Calculated properties

With HSE06 hybrid DFT, we obtain for Al5CuTe8 (space group C2, no. 5) a high-frequency relative permittivity of 7.40, a refractive index n of 2.72, a Δn of 0.015, a below-bandgap Fresnel reflectance of 0.214 and a clamped-ion polarisability of 68.6 Å³ per formula unit.
Calculations on Sr3TeSe2 (space group P-3m1, no. 164) (300 K) with r2SCAN+rVV10 yield a phonon thermal conductivity of 8.1 W/m·K, a k_L (no isotope scattering) of 8.5 W/m·K, a κ_lat (grain size 100 nm) of 5.7 W/m·K, a thermal diffusivity α (lattice only) of 6.5 mm²/s, a constant-volume heat capacity of 1.24 MJ/(m³ K) and a heat-capacity-weighted mean anharmonic linewidth relative to frequency (%) of 0.77.
With r2SCAN + SOC, we obtain for electrons in Ag2BiScSe4 (space group P2/m) (remark: The undoped crystal's own electrons and holes change the coefficient by 10 μV/K or more up to 10¹⁸ per cm³ at 600 K and up to 10¹⁹ at 900 K, and the second set's often at heavier doping and lower temperature too. Those values hang on the gap, and on giving electrons and holes the same relaxation time. r2SCAN usually makes a gap too narrow. HSE06 gives these bands a gap of 0.70 eV) a highest power factor normalised by the relaxation time at 300 K with a Seebeck coefficient of magnitude no less than 100 microvolts per K of 21 ×10¹⁰ W/(m K² s).
With r2SCAN + SOC, we obtain for hole transport in YSeS (space group Immm, no. 71) (remark: The undoped crystal's own electrons and holes change the coefficient by 10 μV/K or more up to 10¹⁸ per cm³ at 600 K and up to 10²⁰ at 900 K, and the second set's often at heavier doping and lower temperature too. Those values, of which some even have their sign reversed, hang on the gap, and on giving electrons and holes the same relaxation time. r2SCAN usually makes a gap too narrow. HSE06 gives these bands a gap of 1.24 eV) a Seebeck coefficient (1e+18 cm⁻³ doping, 900 K) of -333 μV/K, a Seebeck coefficient (1e+19 cm⁻³ doping, 900 K) of 1 μV/K, a Seebeck coefficient (1e+20 cm⁻³ doping, 900 K) of 324 μV/K and a Seebeck coefficient (1e+21 cm⁻³ doping, 900 K) of 145 μV/K.
With r2SCAN meta-GGA, we obtain for InIr2Nb2Sb (space group I-42d, no. 122) a high-frequency relative permittivity of 20.4, an ε_ionic of 10.4, a refractive index n of 4.51, a Δn of 0.039, a below-bandgap Fresnel reflectance of 0.406 and a clamped-ion polarisability of 24.7 Å³ per formula unit.
Calculations on SnInAuSe3 (space group Cmcm, no. 63) with HSE06 + SOC yield an intrinsic electrical conductivity in the a direction divided by the relaxation time at 300 K of 1.1e-05 ×10¹⁸ per Ω m s, an intrinsic electrical conductivity in the a direction divided by the relaxation time at 600 K of 0.014 ×10¹⁸ per Ω m s, an intrinsic electrical conductivity in the a direction divided by the relaxation time at 900 K of 0.19 ×10¹⁸ per Ω m s, a σ_b/τ (undoped, 300 K) of 1.6e-05 ×10¹⁸ per Ω m s, a σ_b/τ (undoped, 600 K) of 0.019 ×10¹⁸ per Ω m s and a σ_b/τ (undoped, 900 K) of 0.26 ×10¹⁸ per Ω m s.
Calculations on AlCdAsSe (space group R3m, no. 160) with r2SCAN + SOC yield an intrinsic S at T = 900 K (DOS scattering model) of -874 μV/K.
With r2SCAN meta-GGA, we obtain for Zr2GeSiTe2 (space group P-4m2) an Eliashberg coupling constant λ of 0.19, a share of the total EPC constant due to the three lowest-frequency phonon branches of 16 %, a superconducting T_c of 0.00 K, a T_c (anisotropic) of 0.00 K, a renormalized Sommerfeld coefficient γ_0(1 + λ_ep) of 3.6 mJ/(K² mol of formula units) and a density of states at the Fermi level for both spins of 0.22 per eV per atom.
Calculations on Ga2Ca3P4 (space group C2/c, no. 15) with r2SCAN meta-GGA yield a slope of ω(P) for the highest-energy phonon of 8.2 cm-1/GPa, a Grueneisen coefficient of the highest-lying vibrational mode of 1.31, a minimum of −∂ln ω_i/∂ln V over modes with ω_i ≥ 50 cm-1 of 0.3 and a bulk modulus of 60 GPa.
Calculations on LaKO2 (space group R-3m, no. 166) with r2SCAN meta-GGA yield a theoretical E_g (direct) of 4.24 eV.
With r2SCAN meta-GGA, we obtain for CrB-type vanadium monoboride a high-energy cut-off of the phonon spectrum of 100 meV.
With r2SCAN meta-GGA, we obtain for Na2SrV4O12 (space group P4/nbm) a highest polar LO phonon frequency of 1014 cm^-1.
With r2SCAN+rVV10, we obtain for Bi2SrSe4 (space group R-3m, no. 166) (600 K) a median mean free path Λ of thermal energy carriers of 12 nm, a median speed of heat-carrying phonons of 1.5 km/s and a median relaxation time of heat-carrying phonons of 7.6 ps.
Calculations on n-type carriers in Na3As (sodium arsenide) (space group P63/mmc, no. 194) with HSE06 + SOC yield a Seebeck coefficient (1e+18 cm⁻³ doping, 300 K) of -197 μV/K and a Seebeck coefficient (1e+19 cm⁻³ doping, 300 K) of -66 μV/K.
Calculations on AgSe3I (space group Pmna, no. 53) with r2SCAN+rVV10 yield a mean force-constant self-term for Ag of 42 N/m, a mean force-constant self-term for Se of 122 N/m and a mean force-constant self-term for I of 48 N/m.
Calculations on Co3NiLa4O12 (space group P-1, no. 2) (300 K) with r2SCAN+U yield a median mean free path Λ of thermal energy carriers of 21 nm, a median speed of heat-carrying phonons of 2.8 km/s and a median relaxation time of heat-carrying phonons of 7.3 ps.